Calculated properties

crystal; space group; method; r²SCAN bandgap E_g with SOC [eV]
CdSnS; #31; r2SCAN with spin-orbit coupling; 0.00